{"compound": "aqueous [WO2(H2PO4)(OH)(H2O)2]", "system": "distorted octahedral, singlet, ligand bound by 1 phosphoryl O, protonated at phosphoryl O ×2; ligand, in any protonation state: phosphate", "method": "B3LYP-D4/C-PCM with no outer waters", "maximum harmonic frequency ω_max [1/cm]": 3816}
{"compound": "aqueous [OsO4(OH)]⁻", "system": "trigonal bipyramidal, singlet", "method": "B3LYP-D4/C-PCM with no outer waters", "maximum harmonic frequency ω_max [1/cm]": 3788}
{"compound": "[Ag(CN)3]²⁻ dianion in the aqueous phase", "system": "trigonal planar, singlet, ligand bound by 3 C; ligand, in any protonation state: cyanide", "method": "B3LYP-D4/C-PCM with no outer waters", "maximum harmonic frequency ω_max [1/cm]": 2206}
{"compound": "[CuBr(H2O)3] species in an aqueous medium", "system": "distorted tetrahedral, singlet", "method": "B3LYP-D4/C-PCM with no outer waters", "maximum harmonic frequency ω_max [1/cm]": 3838}
{"compound": "[PtCl5(H2O)]⁻(aq)", "system": "octahedral, singlet", "method": "B3LYP-D4/C-PCM with no outer waters", "maximum harmonic frequency ω_max [1/cm]": 3735}
{"compound": "[SnF2(OH)2]²⁻ dianion in the aqueous phase", "system": "seesaw, singlet", "method": "B3LYP-D4/C-PCM with no outer waters", "maximum harmonic frequency ω_max [1/cm]": 3780}
{"compound": "[Ga(HO2)2(H2O)4]+ (solvent: water)", "system": "octahedral, singlet, ligand bound by 2 O, protonated at O ×2; ligand, in any protonation state: peroxide", "method": "B3LYP-D4/C-PCM with no outer waters", "maximum harmonic frequency ω_max [1/cm]": 3804}
{"compound": "[Ce(NH2O)(H2O)6]2+ in water", "system": "distorted dodecahedral, doublet, ligand bound by 1 O on N and 1 amine N; ligand, in any protonation state: hydroxylamine", "method": "B3LYP-D4/C-PCM with no outer waters", "maximum harmonic frequency ω_max [1/cm]": 3841}
{"compound": "hydrated C4H6NO4⁻ ion in solution", "system": "singlet, protonated at amine N; ligand, in any protonation state: L-aspartate", "method": "B3LYP-D4/C-PCM with no outer waters", "maximum harmonic frequency ω_max [1/cm]": 3511}
{"compound": "[Fe(C2O4)(H2O)4]+ (solvent: water)", "system": "octahedral, sextet, ligand bound by 2 carboxyl O; ligand, in any protonation state: oxalate", "method": "B3LYP-D4/C-PCM with no outer waters", "maximum harmonic frequency ω_max [1/cm]": 3811}
{"compound": "[GeCl6]²⁻ dianion in the aqueous phase", "system": "octahedral, singlet", "method": "B3LYP-D4/C-PCM with no outer waters", "maximum harmonic frequency ω_max [1/cm]": 287}
{"compound": "[GaI(H2O)5]2+ in water", "system": "octahedral, singlet", "method": "B3LYP-D4/C-PCM with no outer waters", "maximum harmonic frequency ω_max [1/cm]": 3798}